- Ag<sub>6</sub>Au<sub>3</sub>Sn (P2<sub>1</sub>/m): r²SCAN computed band gap E<sub>g</sub> 0.00 eV
- Hf<sub>3</sub>Ru<sub>3</sub>Ge<sub>2</sub>Si (P-62m): r²SCAN average volume of hafnium atoms by Bader partitioning 13.1 Å³, average volume of ruthenium atoms by Bader partitioning 18.4 Å³, average volume of germanium atoms by Bader partitioning 18.3 Å³, average volume of silicon atoms by Bader partitioning 11.9 Å³
- Bi<sub>3</sub>O<sub>5</sub> (P-1): r²SCAN m<sub>h</sub>* (19° from b*) 1.6 mₑ, hole effective mass at 12° from the c axis 2.0 mₑ, hole band mass in a direction inclined at 17° to [100] 7.1 mₑ
- Mg<sub>14</sub>MnVO<sub>16</sub> (Pmmm): r2SCAN+U average volume of magnesium atoms by Bader partitioning 4.5 Å³, average volume of manganese atoms by Bader partitioning 8.9 Å³, average volume of vanadium atoms by Bader partitioning 9.3 Å³, average volume of oxygen atoms by Bader partitioning 13.9 Å³